Within r2SCAN with HSE06 band edges, Au on Sr's site in cubic SrTiO3 (Pm-3m) (remark: spin-orbit coupling matters here, and is left out; less sure for a partly filled d or f shell; the host's gap is unsure; this method missed its lab check) is found to have a trap level E_t − E_v (3+/2+) of 0.41 eV, a trap depth E_c − E_t (3+/2+) of 2.92 eV, a trap level E_t − E_v (2+/1+) of 0.77 eV, a trap depth E_c − E_t (2+/1+) of 2.56 eV, a trap level E_t − E_v (1+/1−) of 1.59 eV and a trap depth E_c − E_t (1+/1−) of 1.74 eV.

a 4-atom Pt cluster on the hydroxylated m-HfO2 (-111) surface, with terminal and bridging OH coverages of 2.3 and 2.3 nm⁻² (minimum-energy surface-parallel geometry) was studied in r2SCAN+rVV10, where its shortest Pt-Pt internuclear distance in the cluster equals 2.46 Å, its shortest adsorbate–O(surface) distance equals 2.06 Å, its q_B(cluster) equals -0.20 e, its cluster-projected net spin moment, Hirshfeld scheme equals 0.0 μB and its E_adh (vs. isolated cluster at its as-adsorbed geometry, positive if bound) equals 5.67 eV.

Within transition-state theory on RPBE with r2SCAN+rVV10's prefactor, a single chromium adatom at a close-packed step of Pt(100) (remark: the same calculation in r2SCAN+rVV10 missed its lab check on barriers; the prefactor is assumed, and may be tenfold off) is found to have a frequency per pathway of exchange descent at the step edge at 25 °C of 35000 s⁻¹, a frequency per pathway of exchange descent at the step edge at 100 °C of 1.5e+06 s⁻¹, a frequency per pathway of exchange descent at the step edge at 250 °C of 1.1e+08 s⁻¹ and a frequency per pathway of exchange descent at the step edge at 400 °C of 1.3e+09 s⁻¹.

Within PBE0-D3(BJ)//ωB97X-D3(BJ), the gas-phase protolysis SiH(N(CH3)2)3 + HBr → SiHBr(N(CH3)2)2 + HN(CH3)2 (remark: the same calculation in ωB97M-V missed its lab check on activation energies) is found to have a ΔH_TS (298 K, singlet, step 2 of 2, vs. separated reactants) of -26.2 kJ/mol.

Within ωB97M-V/C-PCM//B3LYP-D4, Si–O bond cleavage in the low-k organosilicate cluster model Si(OSiH3)(CH3)2–OSiH3 by OH⁻ with N(CH3)4⁺ in aqueous solution (associative route in 1 M pre-associated etchant with 3 extra explicit solvent waters) (remark: this method missed its lab check; the change with temperature is unreliable) is found to have a common logarithm of the transition-state theory (TST) rate per bond per second with 1 molar pre-associated etchant at 80 °C of 3.3.

Within r2SCAN ΔSCF, V_S–H_i in molybdenite (MoS2) (P6_3/mmc) (2H polytype, at the measured lattice, charge +1, atom: S with 3 Mo at 2.39 to 2.41 Å, 4.0 Å from the defect) (remark: such values missed their lab check, which had only other elements) is found to have a S 2p BE shift due to initial-state effects, relative to the perfect lattice of 0.51 eV.

P_N–V_N in GaN (total magnetization (μB): 0 for q = +3, 1 for q = +2) was studied in DD-r2SCAN (remark: one charge is never the lowest (negative U)), where its ΔQ in the one-dimensional configuration coordinate diagram (+3/+2) equals 4.04 amu^½ Å and its peak atomic displacement for the +3/+2 charge-state pair equals 0.28 Å.

Within optB88-vdW//rev-vdW-DF2, CH3CH2OH adsorbed on Ir(111) precovered with 3.1 acac per nm² (1.61 nm² cell, acac: acetylacetonate) (remark: the same calculation in rev-vdW-DF2 missed its lab check on clean surfaces; the layer has a lower arrangement that the search missed; the search may have missed a lower arrangement of the layer) is found to have an adsorbate binding energy (negative = attractive) of -0.48 eV.

Within HSE06, Hf on Al's site next to Zn on Al's site in α-Al2O3 (R-3c) (charge -1, spin 1/2, about C1 symmetry, nucleus: Hf with 6 O at 1.96 to 2.20 Å, part of the defect and with the most spin) is found to have an atomic spin population (Voronoi partitioning) of 0.653 electrons, a net s-electron spin within the atom's projector augmented-wave sphere of 0.003 electrons, a p-orbital spin population in the atom's PAW sphere of 0.005 electrons and a d-orbital spin population in the atom's PAW sphere of 0.629 electrons.

The band of the bend of OH bonded to two Zn (one mode per cell) at the reacting site after the step O-H* + TiCl4 → O-TiCl3* + HCl on amorphous InGaZnO4 surface with 6.9 OH groups per nm² (A_cell = 1.2 nm²) was studied in PBEsol (remark: such values missed their lab check in r2SCAN+rVV10; one small patch, and a learned potential made the glass; the product may have lower forms), where its ω_harm equals 785 1/cm.

Within HSE06-D3(BJ)//r2SCAN+rVV10, the reaction GeH4(g) → GeH3* + H* (dissociative adsorption; GeH3 goes to the In atom and H to the N atom) at two bonded surface atoms (bare In and bare N) on clean InN(10-10) (1.61 nm² cell) (remark: not checked against measurements) is found to have a ΔE_ads before reaction (negative if bound) of -0.51 eV and a reaction energy ΔE, separated reactants → product of -2.79 eV.

Within r2SCAN+rVV10, a C atom (in CH3; bonded to 3 H, and to Zn of the surface) of reacted InMe3 (split into C2H6In (on F and O) and CH3 (on Zn)) on fluorinated hexagonal (wurtzite) ZnO(10-10) with a surface F density of 11.9 nm⁻² (0.75 nm⁻² coverage) (remark: the surface is metastable, as it has a lower form; other products may be lower) is found to have a C–H bond length of 1.09 Å, a d(C–Zn_surf) of 1.92 Å and a z − z(top heavy atom of the adsorbate-free surface) of 1.2 Å.